Calculated properties

Q: What does MACE-MPA-0 (machine-learned potential) give for the (0001) Ni2In3 surface (P-3m1, no. 164) (10.6 Å thick film)?
A: The surface energy is 0.90 J m⁻².

Task: estimate the MACE-MPA-0 (machine-learned potential) result for the (100) HfSnO4 surface (Cmmm, no. 65) (6.8 Å thick film).
Answer: surface energy 0.76 J m⁻²

Task: estimate the PBE+D3 result for the (11-20) In2NP surface (P3m1, no. 156) (3.9 Å thick film) (remark: doubtful: it includes the strain energy of another functional's geometry).
Answer: surface energy 0.54 J m⁻²

Task: estimate the r2SCAN result for the (110) surface of Pt2AgZn (P4/mmm) (6.1 Å film) (remark: doubtful: it includes the strain energy of another functional's geometry).
Answer: surface energy 1.66 J m⁻²

Q: What does PBEsol give for the (100) surface of SnGe (C2/m) (5.4 Å film)?
A: The surface energy is 0.45 J m⁻².

Task: estimate the RPBE result for the (001) Ta2NbSi6 surface (C222, no. 21) (19.7 Å thick film) (remark: doubtful: it includes the strain energy of another functional's geometry).
Answer: surface energy 2.30 J m⁻²

Q: What does PBE give for the (001) Ta2HfSi6 surface (C222, no. 21) (19.9 Å thick film) (remark: doubtful: it includes the strain energy of another functional's geometry)?
A: The surface energy is 2.41 J m⁻².

Task: estimate the PBEsol result for the (0001) phenacite-type germanium nitride surface (7.8 Å thick film) (remark: doubtful: it includes the strain energy of another functional's geometry).
Answer: surface energy 2.09 J m⁻²

Task: estimate the PBEsol result for the (010) TiMo surface (Cmmm, no. 65) (7.0 Å thick film) (remark: doubtful: it includes the strain energy of another functional's geometry).
Answer: surface energy 2.43 J m⁻²

Q: What does vdW-DF-cx give for the (0001) MoSnSi surface (P3212, no. 153) (7.0 Å thick film) (remark: doubtful: it includes the strain energy of another functional's geometry)?
A: The surface energy is 1.62 J m⁻².

Task: estimate the PBEsol result for the (100) CsAuO surface (Cmcm, no. 63) (8.7 Å thick film).
Answer: surface energy 0.24 J m⁻²

Q: What does Stillinger-Weber (force field) give for the (100) Cd2ZnS3 surface (C2, no. 5) (18.0 Å thick film)?
A: The surface energy is 1.00 J m⁻².

Q: What does PBE+D3(BJ) give for the (100) In2AlAs3 surface (Imm2, no. 44) (8.4 Å thick film) (remark: doubtful: it includes the strain energy of another functional's geometry)?
A: The surface energy is 0.73 J m⁻².

Task: estimate the PBEsol result for the (110) TiNiCu surface (I4mm, no. 107) (4.4 Å thick film) (remark: doubtful: it includes the strain energy of another functional's geometry).
Answer: surface energy 1.92 J m⁻²

Q: What does PBE give for the (110) GeSiO4 surface (I41md, no. 109) (8.6 Å thick film) (remark: doubtful: it includes the strain energy of another functional's geometry)?
A: The surface energy is 0.86 J m⁻².

Task: estimate the WC result for the (001) surface of Ni (Fm-3m) (8.7 Å film) (remark: doubtful: it includes the strain energy of another functional's geometry).
Answer: surface energy 2.62 J m⁻²
In experiments on Ni (Fm-3m), the mean surface energy is 2.3 J/m².